DFT results

crystal & symmetry & functional & result \\
\hline
indium(III) telluride (In₂Te₃) & Cm & r2SCAN+rVV10 & calculated layer band gap 0.80 eV; calculated layer least direct gap 1.20 eV; calculated layer band gap with spin-orbit coupling 0.73 eV \\
Nb₃TeI₃Cl₄ & P3m1 & HSE06 hybrid DFT & calculated layer band gap 1.69 eV \\
In₂Sn₂Se₅ & C2/m & HSE06 hybrid DFT & calculated layer band gap 0.96 eV \\
BiInSeS₂ & P2₁/m & HSE06 hybrid DFT & calculated layer band gap 2.28 eV \\
Ca₂MnO₃Cl & P4/nmm & HSE06 hybrid DFT & calculated layer band gap 2.98 eV \\
La₂Hf₂O₅Te₂ & I4/mmm & HSE06 hybrid DFT & calculated layer band gap 2.48 eV \\
As₂P & C2/m & HSE06 hybrid DFT & calculated layer band gap 1.86 eV \\
Sr6RhAu & C2/m & r2SCAN+rVV10 & calculated layer band gap 0.00 eV \\
titanium oxybromide (TiOBr) & Pmmn & HSE06 hybrid DFT & calculated layer band gap 2.24 eV \\
MgPTe3 & R-3 & r2SCAN+rVV10 & calculated layer band gap 1.26 eV; calculated layer band gap with spin-orbit coupling 1.26 eV \\
silicon phosphide (SiP) & R3̄m & HSE06 hybrid DFT & calculated layer band gap 2.40 eV \\
SnH5C2PO3 & Cc & HSE06 hybrid DFT & calculated layer band gap 5.13 eV \\
In(NH₃)(NH₂)F₂ & P2₁/c & HSE06 hybrid DFT & calculated layer band gap 5.45 eV \\
C₇H₅CuN₄S & P2₁/c & HSE06 hybrid DFT & calculated layer band gap 2.54 eV \\
vanadium ditelluride (VTe₂) & P6₃/mmc & r2SCAN+rVV10 & calculated layer band gap 0.35 eV; calculated layer least direct gap within one spin 0.48 eV; calculated layer band gap with spin-orbit coupling 0.21 eV \\
MgPuCl₆ & C2/m & HSE06 hybrid DFT & calculated layer band gap 2.62 eV \\
CoMn₃O₈ & R3̄m & HSE06 hybrid DFT & calculated layer band gap 3.04 eV \\
Y₃SBr₇ & P3m1 & r2SCAN+rVV10 & calculated layer band gap 3.93 eV; calculated layer least direct gap 3.99 eV \\
KS₆Br & P1̄ & HSE06 hybrid DFT & calculated layer band gap 3.39 eV \\
La₄AuO₄I₃ & Amm2 & r2SCAN+rVV10 & calculated layer band gap 2.83 eV; calculated layer least direct gap 3.01 eV; calculated layer band gap with spin-orbit coupling 2.64 eV \\
C₁₂H₈MnN₈ & P2₁ & r2SCAN+rVV10 & calculated layer band gap 1.86 eV; calculated layer least direct gap 1.87 eV \\
copper(II) nitrate (Cu(NO₃)₂) & P1̄ & HSE06 hybrid DFT & calculated layer band gap 3.46 eV \\
bismuth disulfide (BiS₂) & C2/m & r2SCAN+rVV10 & calculated layer band gap 1.78 eV; calculated layer least direct gap 2.01 eV; calculated layer band gap with spin-orbit coupling 1.38 eV \\
sodium hexachloropalladate(IV) (Na₂PdCl₆) & R3̄ & HSE06 hybrid DFT & calculated layer band gap 3.13 eV \\